Computed values

PBEsol predicts that monoclinic K$_2$Cd$_2$STe$_2$ (space group C2/m) has an elastic Debye temperature of 136.6 K.
PET-OMAD-S (machine-learned potential) predicts that monoclinic niobium arsenide (Nb$_2$As$_3$) (space group C2/m) has an elastic Debye temperature of 342.7 K.